DFT results

* AgCu₂Ge [F4̄3m, no. 216], at a pressure of 6 GPa: r2SCAN volume per atom 13.6 Å³/atom
* Ni₃Zn₂Al [P4/mmm, no. 123], uniaxial [110] strain of +1.2%: PET-OMAD-S (machine-learned potential) volume per atom 11.6 Å³/atom
* Ba₂STe [R3̄m, no. 166], +1.5% biaxial strain parallel to (0001): PBEsol+D3 volume per atom 36.4 Å³/atom
* In₃Al₂P₅ [R3m, no. 160], uniaxial [0001] strain of +0.8%: MACE-MPA-0 (machine-learned potential) volume per atom 24.2 Å³/atom
* SrPbCl4 [R-3m], +4.5% uniaxial strain along [11-20]: LDA volume per atom 27.0 Å³/atom
* NbTeF₂ [P4/mmm, no. 123], +2.4% biaxial strain parallel to (001): MACE-MPA-0 (machine-learned potential) volume per atom 23.6 Å³/atom
* SnSi₃Se₈ [P4̄, no. 81]: PBEsol volume per atom 26.8 Å³/atom
* MgCuO₂ [P4/mmm, no. 123]: PBE+D3(BJ) volume per atom 10.0 Å³/atom